Simulation summary

compound, symmetry, theory, heat of formation [eV atom⁻¹], experimental value
tetragonal Cs2Ag2ZrSe4, P42/mcm, r²SCAN+rVV10, -1.17, -
monoclinic CsAlS2, C2/c, r2SCAN, -1.54, -
MnOs3, P63/mmc, r2SCAN, 0.03, -
tetragonal LaTb2Se4, I-42d, r²SCAN+rVV10, -2.18, -
tetragonal Cu2SeCl, I-42d, HSE06, -0.35, -
AlAsO3, R-3, r2SCAN, -2.29, -
orthorhombic YPd, Cmcm, r2SCAN, -0.92, "YPd (phase not stated): formation enthalpy -190 kJ/mol (298 K, high temperature calorimetry)"
orthorhombic Al8SiO14, Pmc21, r2SCAN, -3.17, -
orthorhombic Sr2TmNbO6, Imm2, r2SCAN, -3.39, -
SbTe, P-3m1, vdW-DF-cx, -0.09, -
monoclinic BaLaMgRuO6, Cm, r2SCAN, -2.65, -
filled β-Mn-type Mo3Ni2N, -, r2SCAN, -0.27, -